Computed values

1. 2H-MoS2 (P63/mmc), C on S's site next to Cl on S's site, 2H polytype, at the measured lattice, charge 0, C3v symmetry: DFT-PBEsol mean distance from C to 3 Mo neighbours (for the defect's C) 2.012 Å